First-principles data

Crystal, Case, Theory, Result
gaseous HfCpCl3⁺, "doublet, cation of: trichloro(cyclopentadienyl)hafnium", ωB97X-D3(BJ), net atomic charge of hafnium in the Hirshfeld scheme 0.63 e; Hirshfeld partial charge on the cyclopentadienyl (Cp) ligand 0.67 e; minimum Hirshfeld atomic charge q(Cl) -0.11 e; maximum Hirshfeld partial charge among the Cl atoms -0.08 e; Hirshfeld atomic spin population of hafnium 0.06; Cp spin population (Hirshfeld) 0.83
gaseous HfCl3(OMe), name: trichloro(methoxo)hafnium, ωB97X-D3(BJ), net atomic charge of hafnium in the Hirshfeld scheme 0.72 e; charge on each chlorine atom by Hirshfeld partitioning -0.20 e; methoxo ligand charge (Hirshfeld) -0.12 e